VMoS$_{3}$Se in Pmm2; r2SCAN; N(E) within ~0.4 eV of E$_{F}$: 0.500 states/eV per atom
β-CuCNS in R3m; GW (G₀W₀@PBE); calculated width of the largest electronic gap close to E$_{F}$: 3.115 eV; calculated highest occupied to lowest unoccupied eigenvalue gap: 3.115 eV [observed: optical gap = 3.6 eV (β, p-type, absorption edge at 345 nm, diffuse reflectance)]
Al$_{4}$NiSc in P2$_{1}$/m; PBEsol (remark: doubtful: it relaxed to a cell whose proportions differ from the given one's by over 8%); K$_{0}$: 104 GPa
PbO in P6$_{3}$mc, 2D slab, 2 monolayers; HSE06 (remark: doubtful); EA: 2.1 eV